Computed values

Calculations on orthorhombic Rh3PtB4 in C222, No. 21 with r2SCAN+SOC yield a DOS within ~0.4 eV of EF of 0.582 states/eV per atom.

Calculations on trigonal LiInTe2 (lithium indium ditelluride) in P-3m1, No. 164 with HSE yield a lattice parameter a of 4.231 angstrom, a cell parameter along the c axis of 6.942 angstrom, a density of 5.815 g cm⁻³, a mean nearest-neighbour (NN) spacing of 2.988 angstrom, a shortest In–neighbor distance in the first coordination shell of 2.980 angstrom and a longest In–neighbour distance in the first coordination sphere of 2.980 angstrom. In experiments on LiInTe2 (tetragonal, I-42d), the density is 4.87 g/cm³.

Calculations on rhombohedral Ba3La4S9 in R3, No. 146 with SevenNet-l3i5 (machine-learned potential) (remark: without LO-TO splitting) yield a highest Γ-point phonon frequency of 316 cm^-1.

With GGA-PBEsol, we obtain for MoWV8 in P-1 a bulk elastic modulus of 215 GPa.

With r²SCAN, we obtain for monoclinic Tl3TeBr in C2/m, No. 12 (+3% biaxial strain in the (100) plane, other dimensions held) a minimum optical phonon frequency ω_min at the Γ point (imaginary modes negative) of 14.60 cm^-1.

Calculations on monoclinic NbTiSiGe3 in C2, No. 5 with PET-OMAD-S (machine-learned potential) yield a bulk elastic modulus of 136 GPa.

Calculations on rhombohedral Sc2Se3 (scandium sesquiselenide) in R-3c, No. 167 with DFT-LDA yield a stiffness matrix element C13 of 59.95 GPa, a stiffness matrix element C33 of 121.8 GPa, a stiffness matrix element C44 of 40.94 GPa, an isotropic Poisson ratio (VRH) of 0.320, a longitudinal sound velocity vl (polycrystalline) of 4.991 km s⁻¹ and a transverse sound velocity vt of the polycrystalline aggregate of 2.569 km s⁻¹.

Calculations on cubic gallium(III) antimonide with r²SCAN yield a volume of 28.8 Å³ per atom.

With GGA-PBEsol, we obtain for SrSi2-type barium silicide a shear modulus (VRH average) of 35.22 GPa, a VRH Young's modulus of 87.91 GPa, a stiffness matrix element C11 of 89.67 GPa, a stiffness matrix element C12 of 42.46 GPa, a stiffness matrix element C44 of 46.05 GPa and an isotropic Poisson ratio (VRH) of 0.248.

With DFT-LDA, we obtain for orthorhombic Pb3ZnSTe3 in Amm2, No. 38 an effective mass of electrons of 0.17 m_0.

With r²SCAN, we obtain for tetragonal ZnPbTe2 in P-4m2, No. 115 (remark: doubtful: the cell and its end members may not have kept one structure) a formation energy referenced to the F-43m phases of ZnTe and PbTe of 71.49 meV/atom.

With GGA-PBEsol, we obtain for tetragonal TaZnGe2 in P4/nmm, No. 129 a volume of 15.7 Å³ per atom.

Calculations on orthorhombic InAl2PSb2 in Imm2, No. 44 with PET-OMat-S (machine-learned potential) yield a volume of 28.6 Å³ per atom.

With CHGNet 0.3.0 (machine-learned potential), we obtain for orthorhombic FeB (iron monoboride) in Cmcm, No. 63 (+2.25% shear strain between [100] and [001]) (remark: without LO-TO splitting) a highest Γ-point phonon frequency of 628 cm^-1.

With HSE06+BSE, we obtain for scheelite-type calcium molybdenum oxide in I41/a, No. 88 a binding energy E_bind of the lowest momentum-direct exciton of 1.368 eV, an energy of the first bright exciton of 3.812 eV and an index of refraction at 589 nm (excitons included) of 2.110. Measurements on it find a refractive index of 2 (powellite).

Calculations on Cu5In in C2/m (-3% biaxial strain in the (001) plane) with DFT-LDA (remark: doubtful: it relaxed to a cell whose proportions differ from the given one's by over 8%) yield a DOS within ~0.2 eV of EF of 0.270 states/eV per atom, a strain energy of 22.30 meV/atom and a mean in-plane normal stress in the tension-positive convention of -8.950 GPa.

Calculations on tetragonal CaFe2Si2 in I4/mmm, No. 139 (+2% uniaxial strain along [100], other dimensions held) with r²SCAN yield a total magnetic moment per atom of 0.83 Bohr magnetons per atom.

With r²SCAN, we obtain for monoclinic In5GaAs2Sb4 in C2, No. 5 (+1.5% biaxial strain in the (001) plane) a longest As–neighbour distance in the first coordination sphere of 2.725 angstrom and a strain perpendicular to the (001) plane of -1.248 %.

Calculations on tetragonal Cs2TaOF5 in I4mm, No. 107 with r2SCAN+D3(BJ)-ATM yield an εs of 5.8.

With HSE, we obtain for tetragonal Gd2BiO2 in I4/mmm, No. 139 (-0.5% uniaxial strain along [001]) a total magnetic moment per atom of 2.80 Bohr magnetons per atom.

Calculations on rhombohedral SbOF (antimony(III) oxide fluoride) in R-3m, No. 166 with HSE yield a calculated minimum direct band gap of 4.696 eV.

With GGA-PBEsol, we obtain for trigonal MgLaNi2Ge2 in P-3m1, No. 164 a bulk elastic modulus of 104 GPa.

Calculations on AlB2-type chromium diboride with HISS yield a total magnetic moment per atom of 0.80 Bohr magnetons per atom.

Calculations on InGaAlP3 in P3m1 with MACE-MPA-0 (machine-learned potential) yield a bulk elastic modulus of 81 GPa.